DFT results

amorphous InGaZnO4 of low density (4.75 g/cm³), Zn atom (neighbours O at 1.86, 1.95, 2.00 and 2.18 Å; nearest metal Ga at 2.86 Å; 4.53 Å from the defect) at interstitial H (charge 0; as H on metal; nearest metals Zn at 1.6 Å, In at 2.1 Å, Zn at 3.2 Å, In at 3.5 Å and Ga at 3.6 Å) by HSE06 on r2SCAN geometries (remark: a learned potential made the glass; the structure isn't a minimum in HSE06; this form is never the stable one in HSE06) -> s contribution to the local spin moment in the PAW sphere -0.001 electrons, on-site p spin magnetisation within the PAW radius 0.001 electrons, local d spin magnetization in the PAW sphere 0.006 electrons
a-Ga2O3, Ga atom (neighbours O at 1.87, 1.93 and 1.96 Å; nearest metal Ga at 3.16 Å; 1.71 Å from the defect) with the most spin in its sphere at an O vacancy (charge +1; the missing O was bonded to 3 Ga; nearest metals Ga at 1.7 Å, Ga at 2.5 Å, Ga at 2.6 Å, Ga at 3.6 Å and Ga at 3.6 Å) by HSE06 on r2SCAN geometries (remark: a learned potential made the glass; this form is never the stable one in HSE06) -> s contribution to the local spin moment in the PAW sphere 0.229 electrons, on-site p spin magnetisation within the PAW radius 0.126 electrons, local d spin magnetization in the PAW sphere 0.004 electrons
amorphous GaZnO_x (Ga/Zn = 1/1), Zn atom (neighbours O at 1.90, 1.94, 2.02 and 2.15 Å; nearest metal Ga at 3.05 Å; 6.2 Å from the defect) at an O vacancy holding one H (charge 0; as H on metal; the missing O was bonded to 1 Ga and 3 Zn; nearest metals Zn at 1.7 Å, Zn at 2.0 Å, Ga at 2.2 Å, Zn at 2.3 Å and Ga at 3.3 Å) by LAK on r2SCAN geometries (remark: a learned potential made the glass; this form is never the stable one in HSE06) -> s contribution to the local spin moment in the PAW sphere 0.004 electrons, on-site p spin magnetisation within the PAW radius 0.003 electrons, local d spin magnetization in the PAW sphere 0.002 electrons
amorphous In-Ga-Zn oxide (In:Ga:Zn = 1:3:6), Zn atom (neighbours O at 1.89, 1.93, 2.01 and 2.01 Å; nearest metal Ga at 2.81 Å; 4.57 Å from the defect) at an O vacancy (charge +1; the missing O was bonded to 2 Ga and 1 Zn; nearest metals Ga at 1.7 Å, Ga at 1.8 Å, Zn at 2.6 Å, Zn at 3.2 Å and Ga at 3.3 Å) by LAK on r2SCAN geometries (remark: a learned potential made the glass; this form is never the stable one in HSE06) -> s contribution to the local spin moment in the PAW sphere 0.002 electrons, on-site p spin magnetisation within the PAW radius 0.003 electrons, local d spin magnetization in the PAW sphere 0.002 electrons